First-principles data

- orthorhombic ordered Hf0.2Zr0.6Ti0.2N (Imm2, #44): PET-MAD-S 1.6 (machine-learned potential) Voigt–Reuss–Hill shear modulus 134.8 GPa, E_VRH 334.9 GPa, ω_max(Γ) of the simulation cell 541.2 cm^-1, formation energy referenced to the Immm phases of HfZr4N5 and HfTi4N5 22.83 meV per atom
- trigonal GeSi11 (P3m1, #156), neutral Si vacancy defect (Vac_Si) (site 10 of 11), supercell of 36 atoms, under silicon-rich conditions: GGA-PBE formation energy E_f 3.47 eV
- HfNbS4 (P2/m): PBE+D3(BJ) mean atomic volume 19.7 Å³ per atom
- tetragonal ZnTe (I-4m2, #119), neutral Zn-on-Te antisite (Zn_Te), Te-rich chemical potentials, 32 atoms per supercell, biaxial ε∥ = -1% in (001): PET-OMat-S (machine-learned potential) formation energy E_f 4.08 eV